DFT results

Calculations on one HF molecule in hydrogenated amorphous silicon carbonitride (SiCN:H) with 39% H (modelled as Si36N22C28H54) (at one cell's bottleneck, in a ring of 13 Si, 10 C and 3 N atoms, centred 2 Å from the nearest atom of the undisturbed glass, closest contact H to H 1.58 Å) with transition-state theory on r2SCAN+rVV10 (remark: not checked against measurements; the glass is a bond-switching model; may hold only below about 10^-1 Pa; for the intact gas, which may also react with the glass; uncertain by an order of magnitude or more; a real film may be far more permeable) yield a log10 P at 25 °C for that cell (dilute-gas permeability P in mol/(m·s·Pa)) of -15.4.
With RPBE on rescaled r2SCAN geometries, we obtain for one H atom captured by the N monovacancy in Nb2N in P-31m (lowest-energy N site, H coordinated by 6 Nb, vacancy formation energy included, H referenced to H2 gas and N to the pure element) (remark: not checked against measurements) a solution energy without ZPE correction of 2.48 eV and a solution energy E_sol with r²SCAN ZPE of 2.50 eV.
With r²SCAN, we obtain for Cl at the coincidence interface of Ir(111) with TiN(001) (one solute atom per 1.02 nm², matched at 16:11 surface cells, rotated by 4.3°, TiN strained by 3.6% and 0.3%) (remark: not checked against measurements; an idealized interface, with no sites tried inside the TiN) a free-surface segregation energy of a solute from a substitutional site in bulk Ir to the Ir fracture surface (negative if bound) of -6.28 eV.
With GGA-PBEsol, we obtain for an isolated Mo adatom on graphene (remark: the same calculation in r2SCAN+rVV10 missed its lab check on metal adatoms; functionals disagree on its spin) an adsorption energy referenced to the isolated gas-phase atom (negative if bound) of -0.802 eV.